## iridium silicide (Ir3Si5) in P21/c, monoclinic
r²SCAN results
electron density of states mass: 4.3 m_e
effective density of conduction states at 300 K: 2.2e+20 per cm³
distance to the next conduction band: 0.00 eV
hole mass: 1.5 m_e
hole density of states mass: 3.4 m_e
effective density of valence states at 300 K: 1.6e+20 per cm³

## Ca5Pd3 intermetallic in I4/mcm, tetragonal
r²SCAN results
reflectance (450 nm): 48 %
reflectance (550 nm): 52 %
reflectance (633 nm): 63 %
reflectance (650 nm): 63 %